Simulation summary

## Ni₂Ir₈V in C2/m, no. 12, (100) surface, 13.0 Å thin film
r2SCAN results
average nearest-neighbor distance: 2.574 Å
distance between the top and bottom atomic planes of the slab: 12.01 Å
minimum interatomic distance: 2.505 Å

## NbTa₂HfN₄ in P3m1, no. 156, (112̄0) surface, 6.0 Å thin film
r2SCAN results
average nearest-neighbor distance: 2.069 Å
distance between the top and bottom atomic planes of the slab: 4.558 Å
minimum interatomic distance: 1.976 Å

## strontium metatantalate in P3̄1m, no. 162, (112̄0) surface, 5.3 Å thin film
HSE06 results
average nearest-neighbor distance: 1.936 Å
distance between the top and bottom atomic planes of the slab: 4.333 Å
minimum interatomic distance: 1.787 Å

## Sn₂PbTe₃ in Immm, no. 71, (010) surface, 9.5 Å thin film
HSE06 results
average nearest-neighbor distance: 3.102 Å
distance between the top and bottom atomic planes of the slab: 6.373 Å
minimum interatomic distance: 3.037 Å

## stannite HgCu₂GeTe₄ in I4̄2m, no. 121, (100) surface, 9.2 Å thin film
r2SCAN results
average nearest-neighbor distance: 2.643 Å
distance between the top and bottom atomic planes of the slab: 9.612 Å
minimum interatomic distance: 2.481 Å

## Al₅Cu, slab cut parallel to the (110) plane, approx. thickness: 9 Å, orientation: {111} (parent cubic basis), substitution: Ga for outermost Al
PBEsol results
average nearest-neighbor distance: 2.655 Å
thickness d from the bottommost to the topmost atom: 6.873 Å
nearest-neighbour distance from a substitution site to the rest of the slab: 2.661 Å

## FrCrSe2 in R3m, (11-20) surface, 5.8 Å film
r2SCAN results
average nearest-neighbor distance: 2.762 Å
distance between the top and bottom atomic planes of the slab: 5.537 Å
minimum interatomic distance: 2.420 Å

## HfFe4Ge6 in I-42m, (001) surface, 13.0 Å film
r2SCAN results
average nearest-neighbor distance: 2.364 Å
distance between the top and bottom atomic planes of the slab: 12.13 Å
minimum interatomic distance: 2.252 Å

## LaY3In2, (110) film, about 9 Å thick ({10-10} on the underlying hexagonal axes), with Pb for the outermost In
PBEsol results
average nearest-neighbor distance: 3.079 Å
thickness d from the bottommost to the topmost atom: 7.677 Å
nearest-neighbour distance from a substitution site to the rest of the slab: 3.098 Å

## Al₂PdFe in P4/mmm, no. 123, (110) surface, 6.2 Å thin film
PBEsol results
average nearest-neighbor distance: 2.493 Å
distance between the top and bottom atomic planes of the slab: 4.354 Å
minimum interatomic distance: 2.418 Å

## IrLiF₆ in R3̄, no. 148, (101̄0) surface, 4.5 Å thin film
r2SCAN results
average nearest-neighbor distance: 1.872 Å
distance between the top and bottom atomic planes of the slab: 6.691 Å
minimum interatomic distance: 1.839 Å

## LaZnSi in P-6m2, (11-20) surface, 16.7 Å film
r2SCAN results
average nearest-neighbor distance: 2.663 Å
distance between the top and bottom atomic planes of the slab: 14.73 Å
minimum interatomic distance: 2.378 Å

## VZrS₂Se₂ in P2/m, no. 10, 2D form, 1 layer thick
r²SCAN+D3(BJ) results
average nearest-neighbor distance: 2.482 Å
thickness d from the bottommost to the topmost atom: 3.295 Å
a-axis lattice constant: 3.539 Å
cell length b: 6.117 Å

## FeTaGe in P6̄2m, no. 189, (101̄0) surface, 21.4 Å thin film
PBEsol results
average nearest-neighbor distance: 2.457 Å
distance between the top and bottom atomic planes of the slab: 20.28 Å
minimum interatomic distance: 2.305 Å

## Hg₃MgS₃Se in R3m, no. 160, (112̄0) surface, 4.2 Å thin film
r2SCAN results
average nearest-neighbor distance: 2.452 Å
distance between the top and bottom atomic planes of the slab: 2.827 Å
minimum interatomic distance: 2.369 Å

## Zn₂BeS₃ in Imm2, no. 44, (010) surface, 21.9 Å thin film
HSE06 results
average nearest-neighbor distance: 2.182 Å
distance between the top and bottom atomic planes of the slab: 20.32 Å
minimum interatomic distance: 2.079 Å

## Sn₂Ti₂SSe₇ in Cm, no. 8, 2D form, 2 ML
r²SCAN+D3(BJ) results
average nearest-neighbor distance: 2.558 Å
thickness d from the bottommost to the topmost atom: 9.241 Å
average interlayer distance d: 6.115 Å

## BiAu in Fm3̄m, no. 225, (110) surface, 14.4 Å thin film
r2SCAN results
average nearest-neighbor distance: 2.888 Å
distance between the top and bottom atomic planes of the slab: 12.33 Å
minimum interatomic distance: 2.825 Å

## SnTiZr in P6̄2m, no. 189, (101̄0) surface, 6.4 Å thin film
r2SCAN results
average nearest-neighbor distance: 2.835 Å
distance between the top and bottom atomic planes of the slab: 4.827 Å
minimum interatomic distance: 2.738 Å

## scheelite gadolinium niobate, (001) surface, 5.5 Å thin film
PBEsol results
average nearest-neighbor distance: 1.920 Å
distance between the top and bottom atomic planes of the slab: 4.551 Å
minimum interatomic distance: 1.828 Å

## Zn₂MgS₃ in Cmc2₁, no. 36, (100) surface, 5.8 Å thin film
HSE06 results
average nearest-neighbor distance: 2.297 Å
distance between the top and bottom atomic planes of the slab: 4.179 Å
minimum interatomic distance: 2.247 Å

## Pt₃Ti, slab cut parallel to the (100) plane, ~8 Å thick, outermost Pt replaced by Ir
PBEsol results
average nearest-neighbor distance: 2.587 Å
thickness d from the bottommost to the topmost atom: 5.647 Å
nearest-neighbour distance from a substitution site to the rest of the slab: 2.538 Å

## CuTiSb in I4/mmm, no. 139, (100) surface, 11.6 Å thin film
r2SCAN results
average nearest-neighbor distance: 2.679 Å
distance between the top and bottom atomic planes of the slab: 10.24 Å
minimum interatomic distance: 2.491 Å

## Sc₅S₂ in C2/c, no. 15, (001) surface, 15.5 Å thin film
r2SCAN results
average nearest-neighbor distance: 2.586 Å
distance between the top and bottom atomic planes of the slab: 14.38 Å
minimum interatomic distance: 2.538 Å

## RhLaBa₂ in P4/nmm, no. 129, (101) surface, 12.0 Å thin film
r2SCAN results
average nearest-neighbor distance: 3.142 Å
distance between the top and bottom atomic planes of the slab: 11.16 Å
minimum interatomic distance: 2.506 Å

## Rh₂Ti, slab cut parallel to the (010) plane, ~12 Å thick, outermost Ti replaced by Ta
PBEsol results
average nearest-neighbor distance: 2.624 Å
thickness d from the bottommost to the topmost atom: 9.955 Å
nearest-neighbour distance from a substitution site to the rest of the slab: 2.587 Å

## LaCa₄ in R3̄m, no. 166, (112̄0) surface, 5.7 Å thin film
r2SCAN results
average nearest-neighbor distance: 3.653 Å
distance between the top and bottom atomic planes of the slab: 3.798 Å
minimum interatomic distance: 2.873 Å

## MnCoPtGa, (110) film, about 8 Å thick, with Ni for the outermost Co
PBEsol results
average nearest-neighbor distance: 2.504 Å
thickness d from the bottommost to the topmost atom: 6.610 Å
nearest-neighbour distance from a substitution site to the rest of the slab: 2.420 Å

## TaZrAlO₆ in P4₂nm, no. 102, (100) surface, 9.3 Å thin film
HSE06 results
average nearest-neighbor distance: 1.888 Å
distance between the top and bottom atomic planes of the slab: 9.139 Å
minimum interatomic distance: 1.794 Å

## AsS₂ in C2, no. 5, 2D form, 1 layer thick
HSE06+D3 results
average nearest-neighbor distance: 2.173 Å
thickness d from the bottommost to the topmost atom: 2.719 Å
a-axis lattice constant: 4.289 Å
cell length b: 14.04 Å

## Pt₂SrSi in P6₂22, no. 180, (112̄0) surface, 4.1 Å thin film
r2SCAN results
average nearest-neighbor distance: 2.445 Å
distance between the top and bottom atomic planes of the slab: 3.958 Å
minimum interatomic distance: 2.263 Å

## MgZn3O4 in P21/m, (010) surface, 6.0 Å film
r2SCAN results
average nearest-neighbor distance: 1.991 Å
distance between the top and bottom atomic planes of the slab: 4.580 Å
minimum interatomic distance: 1.971 Å